crystal  space group  system  theory  energy of formation [eV]
hexagonal Nb₄GaC₂P  P6̄m2  neutral C vacancy, 32-site supercell, all Δμ = 0 relative to the elemental phases  r²SCAN  2.28
rhombohedral Ta₄VCrC₄  R3̄m  neutral H interstitial defect, 40-site supercell, all Δμ = 0 relative to the elemental phases  PET-OMat-S (machine-learned potential)  0.00